Calculated properties

Formula; Case; Functional; Result
the reactant complex of the gas-phase ligand exchange CoCl2 + SiH(CH3)3 → CoHCl + SiCl(CH3)3; quartet; ωB97X-D3(BJ); "d(Co–Cl) for the bond broken by the reaction 2.16 Å; MBO(Co–Cl) for the bond broken during the reaction 0.96; d(Si–H) for the bond broken by the reaction 1.55 Å; MBO(Si–H) for the bond broken during the reaction 0.63; d(Co–H) for the bond formed by the reaction 1.78 Å; Co-H Mayer bond order (bond formed by the reaction) 0.32"
transition state of the gas-phase ligand exchange CoCl2 + Al(N(CH3)2)3 → Co(N(CH3)2)Cl + Al(N(CH3)2)2Cl; quartet path; ωB97X-D3(BJ); "r(Co–Cl) for the bond being broken 2.16 Å; Mayer bond index of the breaking Co···Cl bond 0.93; r(Al–N) for the bond being broken 1.87 Å; Mayer bond index of the breaking Al···N bond 0.75; Co-N distance (forming bond) 2.07 Å; Mayer bond order of the developing cobalt–nitrogen bond 0.49"
the product complex of the gas-phase ligand exchange Co(tmeda)Cl2 + AlI3 → Co(tmeda)ClI + AlClI2; "quartet; tmeda: tetramethylethylenediamine"; ωB97X-D3(BJ); "d(Co–Cl) for the bond broken by the reaction 2.51 Å; MBO(Co–Cl) for the bond broken during the reaction 0.36; d(Al–I) for the bond broken by the reaction 5.07 Å; MBO(Al–I) for the bond broken during the reaction 0.00; d(Co–I) for the bond formed by the reaction 2.55 Å; Co-I Mayer bond order (bond formed by the reaction) 0.96"
CoCl₂ + SiH₂Cl₂ → CoHCl + SiHCl₃ (gas-phase ligand exchange); -; ωB97X-D3(BJ); "length of the reacting Co–Cl bond in the first reactant 2.09 Å; Co-Cl Mayer BO (reacting bond, reactant 1) 1.13; Hirshfeld charge q_Co in reactant 1 0.44 e; length of the reacting Si–H bond in the second reactant 1.47 Å; Mayer bond order of the reacting Si-H bond in the second reactant 0.94; Hirshfeld partial charge on the Si atom of the second reactant 0.35 e"